In$_{8}$P$_{3}$As$_{4}$Sb in Pm, no. 6 / PBEsol / enthalpy of formation: -0.16 eV/atom
Ta$_{2}$VSi$_{2}$Ge in Cmmm, no. 65 / PBEsol / volume per atom: 14.9 A^3/atom
KErS$_{2}$ in R$\bar{3}$m, no. 166 / PBEsol (remark: not the ground state) / largest single-site spin moment (m$_{max}$): 2.785 μ_B
In$_{6}$P$_{3}$BiSb$_{2}$ in P3m1, no. 156 / r2SCAN+rVV10 (remark: doubtful: it includes the strain energy of another functional's geometry) / enthalpy of formation: -0.17 eV/atom
CsK$_{2}$LiCl$_{4}$ in Cmmm, no. 65 / r2SCAN / volume per atom: 29.6 A^3/atom
TiNb$_{3}$Pd$_{8}$ in Immm, no. 71 / PET-MAD-S 1.6 (machine-learned potential) / volume per atom: 15.8 A^3/atom
La$_{6}$P$_{4}$SeS in C2/m, no. 12 / r2SCAN / calculated electronic band gap: 0.00 eV
Cs$_{2}$WO$_{2}$S$_{2}$ in C2/c, no. 15, (001) biaxial strain, ε = -2.25% / r2SCAN / volume per atom: 28.4 A^3/atom
PbSi$_{3}$CGe$_{3}$ in Pmm2, no. 25, (100) biaxial strain, ε = +2.4% / r2SCAN / volume per atom: 21.1 A^3/atom
PbSi$_{6}$C in P3m1, no. 156 / GFN1-xTB (tight binding) / lowest zone-centre optic mode frequency (negative when imaginary): 18.11 cm⁻¹
K$_{2}$MgGeTe$_{4}$ in I$\bar{4}$2m, no. 121, in the K$_{2}$MgSnTe$_{4}$ lattice / B3PW91 / calculated direct band gap: 1.987 eV
CsAlSeS in Ama2, no. 40, +0.5% strain applied along the [001] axis / PBEsol / static dielectric constant ε$_{0}$: 7.5
NiCu4 in I4/m, +2.4% biaxial strain in the (001) plane, other dimensions held / optPBE-vdW / mean density of states in a window of roughly ±0.2 eV centred on E$_{F}$: 0.458 states/eV per atom / total energy per atom referenced to zero strain: 11.43 meV/atom / mean biaxial stress (tension positive): 6.287 GPa
Ca$_{3}$HgZn$_{2}$Te$_{6}$ in P3m1, no. 156 / HSE06 / calculated electronic band gap: 1.34 eV
η-Mn3N2 in I4/mmm, -2.4% uniaxial strain along [001] / PBEsol / net magnetization: 0.00 μ_B/atom
TaRuBi in F$\bar{4}$3m, no. 216 / PBEsol / direction-averaged hole mass m$_{h}$ (harmonic mean): 0.647 mₑ / Voigt–Reuss–Hill shear modulus: 57.16 GPa / VRH-averaged elastic modulus E: 154.6 GPa / C11: 263.0 GPa / C12: 129.8 GPa
AlSiCN in P3m1, no. 156 / HSE06+BSE / BSE refractive index at 589 nm: 2.519
AgCuZn2 in Pmm2 / PET-OMAD-S (machine-learned potential) / lowest zone-centre optic mode frequency (negative when imaginary): 96.16 cm⁻¹
Ca$_{4}$ZnSe$_{5}$ in I$\bar{4}$m2, no. 119 / PBEsol / Debye temperature derived from elastic moduli: 130.5 K
Au$_{2}$CrInO$_{4}$ in C2/m, no. 12 / r2SCAN0 (remark: not the ground state) / largest single-site spin moment (m$_{max}$): 2.939 μ_B
ZnCdSn$_{2}$P$_{2}$As$_{2}$ in C2, no. 5, +1% strain applied along the [001] axis / PET-MAD-S 1.6 (machine-learned potential) (remark: without LO-TO splitting) / highest phonon wavenumber at q = 0 (without LO–TO splitting): 321 cm⁻¹
Ca$_{4}$PbTe$_{5}$ in I4/mmm, no. 139, +5.4% shear, axes [100] and [001] / PET-OMAD-S (machine-learned potential) / total energy per atom referenced to zero strain: 4.517 meV/atom / shear stress: 0.840 GPa
Ga3AlPAs3 in R3m, -2.4% biaxial strain in the (11-20) plane / PET-OMAD-S (machine-learned potential) / total energy per atom referenced to zero strain: 11.34 meV/atom / mean biaxial stress (tension positive): -3.495 GPa
FrInO$_{2}$ in I$\bar{4}$2d, no. 122 / PBEsol / conduction-band effective mass: 0.25 mₑ